r2SCAN+SOC run on ThSiO4 (space group I41/amd), (110) surface, 5.0 Å film finished: CBM depth below vacuum = 2.71 eV